Within DFT-PBEsol, an aluminum-on-tin substitution in SnAu2U (R-3m) (1 in 8) is found to have a length of lattice vector a of 4.899 Å, a c lattice constant of 11.97 Å, an average of the 8 shortest interatomic distances from the doping site of 2.827 Å and a volumetric strain based on volume per atom of -0.848 %.
A scandium-on-tantalum substitution in TaTe4 (C2/c) (1 in 6) was studied in DFT-r2SCAN, where its length of lattice vector a equals 9.364 Å, its lattice parameter b equals 9.378 Å, its c lattice constant equals 7.003 Å, its average of the 8 shortest interatomic distances from the doping site equals 2.968 Å and its volumetric strain based on volume per atom equals 1.285 %.
Within HSE06+D3, BiSbP2S2 (P1) is found to have a length of lattice vector a of 4.592 Å, a lattice parameter b of 6.123 Å, a c lattice constant of 6.714 Å, a calculated density of 4.634 g cm⁻³, a nearest-neighbor distance averaged over all atoms of 2.256 Å and a Sb–neighbour distance averaged over the 2 closest atoms of 2.513 Å.
Al3AuPd4La2 (P-4m2) was studied in DFT-r2SCAN, where its length of lattice vector a equals 4.287 Å and its c lattice constant equals 10.87 Å.
Within DFT-r2SCAN, a mercury-on-indium substitution (site 1 of 2) in In4AgZr5 (P4/mmm) (1 in 16) is found to have a length of lattice vector a of 3.139 Å, a c lattice constant of 21.75 Å, an average of the 12 shortest interatomic distances from the doping site of 3.132 Å and a volumetric strain based on volume per atom of -0.190 %.
Bi substituting for Pt in L10 CoPt (P4/mmm) (1 in 16) was studied in DFT-r2SCAN, where its length of lattice vector a equals 2.698 Å, its c lattice constant equals 3.757 Å, its average of the 12 shortest interatomic distances from the doping site equals 2.784 Å and its volumetric strain based on volume per atom equals 2.440 %.
Ba substituting for Cs in CsKZnSn (P21/m) (1 in 8) was studied in DFT-PBEsol, where its length of lattice vector a equals 6.446 Å, its lattice parameter b equals 6.213 Å, its c lattice constant equals 7.654 Å, its average of the 14 shortest interatomic distances from the doping site equals 3.925 Å and its volumetric strain based on volume per atom equals -2.654 %.
Within DFT-r2SCAN, Al3Zr2Hf2 (P6/mmm) is found to have a length of lattice vector a of 5.377 Å and a c lattice constant of 5.423 Å.
Within DFT-PBEsol, a nickel-on-cobalt substitution in Co2ZnO4 (I41/amd) (1 in 8) is found to have a length of lattice vector a of 5.692 Å, a c lattice constant of 8.079 Å, an average of the 6 shortest interatomic distances from the doping site of 1.948 Å and a volumetric strain based on volume per atom of 0.596 %.
Within r²SCAN+rVV10, Na substituting for Pt in 1T-PtSe2 (P-3m1) (1 in 18) is found to have a length of lattice vector a of 3.755 Å, a c lattice constant of 5.088 Å, an average of the 6 shortest interatomic distances from the doping site of 2.753 Å and a volumetric strain based on volume per atom of -1.924 %.
GaInPd2Ti2 (P-6m2) was studied in DFT-r2SCAN, where its length of lattice vector a equals 4.526 Å and its c lattice constant equals 5.488 Å.
A chlorine-on-oxygen substitution (4-fold site) in antiferrodistortive TiSrO3 (1 in 24) was studied in DFT-r2SCAN, where its length of lattice vector a equals 5.604 Å, its c lattice constant equals 7.853 Å, its average of the 2 shortest interatomic distances from the doping site equals 2.309 Å and its volumetric strain based on volume per atom equals 3.452 %.
Within DFT-r2SCAN, a sulfur-on-chlorine substitution (14-fold site) in YH6Cu3O6Cl3 (P-3m1) (1 in 6) (remark: not the ground state; doubtful) is found to have a length of lattice vector a of 6.764 Å, a c lattice constant of 5.607 Å, an average of the 14 shortest interatomic distances from the doping site of 2.853 Å and a volumetric strain based on volume per atom of 0.396 %.
Within DFT-r2SCAN, Al2Ru3Ti (P4/mmm) is found to have a length of lattice vector a of 3.026 Å, a c lattice constant of 8.956 Å, a calculated density of 8.204 g cm⁻³, a nearest-neighbor distance averaged over all atoms of 2.604 Å and a shortest interatomic contact of 2.590 Å.
Within DFT-PBEsol, CuSbS2 (C2/c) is found to have a length of lattice vector a of 7.643 Å, a lattice parameter b of 8.173 Å, a c lattice constant of 6.420 Å, a calculated density of 5.134 g cm⁻³, a nearest-neighbor distance averaged over all atoms of 2.331 Å and an angle β between the conventional lattice vectors a and c of 126.4 °. Measurements on CuSbS2 (chalcostibite, Pnma) find a density of 4.95 g/cm³ (natural mineral).
Within DFT-r2SCAN, SnAlMg4 (P4/mmm) is found to have a length of lattice vector a of 4.709 Å and a c lattice constant of 6.739 Å.